MACE-MPA-0 (machine-learned potential) predicts that Fe2PtAl3 (P4/mmm) has a bulk modulus of 172 GPa.
PET-OMat-S (machine-learned potential) gives HfTiAg2 (Cmm2) a bulk modulus of 110 GPa.
DFT (r2SCAN) predicts that CuAgMnSiS4 (No. 82) has a bulk modulus of 74 GPa.
DFT-PBEsol gives Nb10Mo (No. 12) a bulk modulus of 189 GPa.
DFT-PBEsol predicts that Ga4PBi2Sb (No. 111) has a bulk modulus of 51 GPa.
DFT (r2SCAN) predicts that KCdBi (P4/nmm) has a bulk modulus of 22 GPa.
PET-MAD-S 1.6+D3(BJ) (machine-learned potential) predicts that MgHgZn2Te3Se (No. 1) has a bulk modulus of 47 GPa.
DFT-PBEsol predicts that CoAsTe (No. 198) has a bulk modulus of 128 GPa.
PET-MAD-S 1.6 (machine-learned potential) predicts that Ta4NbSe4 (No. 87) has a bulk modulus of 127 GPa.
DFT-PBEsol predicts that GaAl4N5 (I-4) has a bulk modulus of 198 GPa.
DFT-PBEsol gives Ag4Hg2SeSI4 (Cm) a bulk modulus of 29 GPa.
DFT-PBEsol gives CuSn4 (No. 125) a bulk modulus of 59 GPa.
DFT-PBEsol gives ScAuGa (P-62m) a bulk modulus of 117 GPa.
PET-OMat-S (machine-learned potential) predicts that Fe3Ga2 (No. 166) has a bulk modulus of 116 GPa.
SevenNet-0 (machine-learned potential) gives Ce4B3C5 (No. 25) a bulk modulus of 130 GPa.
DFT-PBEsol gives Mo3Cr (No. 123) a bulk modulus of 276 GPa.